DFT results

Ga₂NP [R3m, no. 160]; PBEsol; lattice constant a: 3.510 Å; lattice constant c: 17.48 Å
Co [Fm-3m], Al substituting for Co, 1 in 27; PBEsol; lattice constant a: 3.473 Å; mean distance from the doped site to its 12 nearest neighbours: 2.499 Å; change in volume per atom: 0.646 %